| crystal | space group | theory | remark | result | experimental value |
|---|---|---|---|---|---|
| tetragonal perovskite strontium stannate | - | TASK | - | calculated direct–fundamental bandgap difference (TASK) 0.01 eV | - |
| TlRu2Ce2 | Cmmm | the RPA on formation and cohesion (on r2SCAN's orbitals) | - | formation energy in the random phase approximation -0.314 eV atom⁻¹ | - |
| Al3Hf2 | Fdd2 | r2SCAN | - | enthalpy of formation -0.48 eV atom⁻¹ | - |
| TiLiO2(1 0 0) slab | I41/amd | r2SCAN | - | surface energy σ 1.13 J m-2 | - |
| Ba2SiTe4 | P21/m | diffusion Monte Carlo on cohesion (with LDA's fixed nodes, against r2SCAN+rVV10) | - | DMC correction to E_coh -0.18 eV atom⁻¹ | - |
| SbAsS3 | Pnma | G0W0 with spin-orbit coupling | - | calculated band gap 1.91 eV | SbAsS3 (amorphous): optical gap 1.87 eV (film, 298 K, indirect allowed Tauc fit, after 532 nm laser illumination, optical transmission) |
| barium antimonate | P-31m | r2SCAN | - | bulk elastic modulus 96 GPa | - |
| Th2B2C3 | Pnnm | r2SCAN | - | shear modulus μ 98 GPa; modulus of elasticity 244 GPa | - |
| Mg2ZnO3 | Imm2 | r2SCAN+rVV10 | - | enthalpy of formation -2.46 eV atom⁻¹ | - |
| Cd2BaO3(1 0 0) slab | Pmmn | r2SCAN+rVV10 | - | surface energy σ 0.89 J m-2 | - |
| Fe2Al3Si | Fd-3m | r2SCAN | - | largest atom-resolved magnetic moment 1.27 Bohr magnetons; magnetic polarization J 0.00 T; absolute DOS spin polarization at EF 0.00 %; ferromagnetic stabilization energy relative to the lowest competing magnetic order -39 meV per magnetic atom | - |
| Zr3Nd2O8Cl2 | Pbcn | HSE06 | 4f levels left out | calculated minimum direct band gap 5.83 eV | - |